DFT results

HfScS3 (P2_1/m) was studied in r2SCAN, where its elastic constant (C44) equals 51.2 GPa, its elastic constant (C55) equals 38.0 GPa, its elastic constant (C66) equals 31.2 GPa, its elastic constant (C15) equals 1.7 GPa, its elastic constant (C25) equals 6.7 GPa and its elastic constant (C35) equals 27.9 GPa.
Within r²SCAN+rVV10, Rb2SeBr2Cl4 (I4/mmm) is found to have a field gradient Vzz (Br) of 46.7 ×10²¹ V/m², a field gradient's asymmetry (Br) of 0.00, a quadrupole coupling size (Br) of 348 MHz, a highest NQR line (Br) of 174 MHz, a field gradient Vzz (Cl) of 21.1 ×10²¹ V/m² and a field gradient's asymmetry (Cl) of 0.03.